DFT-PBEsol gives MgCr₅Te₃Se₅ (Cm) a calculated band gap E_g of 0.00 eV.

HISS gives ZnO (zinc oxide) (R3m) a calculated band gap E_g of 3.38 eV. In the lab, ZnO (P63mc) shows a band gap of 3.2 eV (bulk).

DFT-r2SCAN predicts that Ca₂CuS₃ (C2/m) has a calculated band gap E_g of 0.00 eV.

DFT-HSE06 predicts that the (010) surface of Ba₂GeBi₂ (C2/m) (t_film = 9.2 Å) has a calculated band gap E_g of 0.32 eV.

r2SCAN+SOC predicts that the (10-10) surface of Hf2Zr7 (P-62m) (14.9 Å film) has a calculated band gap E_g of 0.00 eV.

HISS gives a (110) film of SrCaAuAg (about 8 Å thick, with Zn for the outermost Ag) a calculated band gap E_g of 0.00 eV.

BEEF-vdW gives the (110) surface of TiMn₂Sb (Fm3̄m) (t_film = 6.4 Å) (remark: doubtful) a calculated band gap E_g of 0.00 eV.

DFT-r2SCAN predicts that Pt₇AlGe₂ (I4/mmm) has a calculated band gap E_g of 0.00 eV.

SCAN+rVV10 gives CsBrClF (P6₃mc) a calculated band gap E_g of 3.22 eV.

DFT-HSE06 gives the (112̄0) surface of Cd₃ZnSTe₃ (R3m) (t_film = 6.6 Å) a calculated band gap E_g of 2.34 eV.

rev-vdW-DF2 gives Zr2TaS5Te (Cm) a calculated band gap E_g of 0.00 eV.

HSE06+D3 gives a sheet of Hf₂ZrS₃Se₃ (P31m) (1 monolayer) a calculated band gap E_g of 1.51 eV.